First-principles data

With r2SCAN with HSE06 band edges, we obtain for Sr_Cs in Cs3IO5 (space group Cmcm) (8e site (0.27, 0, 0)) an unpaired-spin count for q = +1 of 0.00, an unpaired-spin count for q = 0 of 1 and an unpaired-spin count for q = -1 of 0.00.
With r2SCAN+rVV10 with HSE06 band edges, we obtain for V_S in InBiS3 (space group P21/m) (2e (0.75, 0.25, 0.48), under optimal growth conditions for forming this defect) (remark: further charges may be stable) a midgap formation energy of 0.87 eV.